First-principles data

| Compound | Symmetry | Functional | Result |
|---|---|---|---|
| melilite-type Gd₂Be₂GeO₇ | - | r²SCAN and HSE06 | C11 288 GPa; C12 124 GPa; C13 94.7 GPa; C33 274 GPa; C44 76.8 GPa; C66 99.2 GPa |
| chalcopyrite MgSiN2 | I-42d | r2SCAN meta-GGA | largest longitudinal piezoelectric stress constant 0.87 C m⁻²; largest longitudinal piezoelectric modulus d 3.1 pC/N; max. piezo charge constant d (shear mode) 10.2 pC/N; absolute value of the hydrostatic piezoelectric modulus dh 0.0 pC/N; largest longitudinal open-circuit electric field per unit uniaxial stress 38.3 mV m/N; square of the maximum thickness-mode electromechanical coupling factor 2.4 % |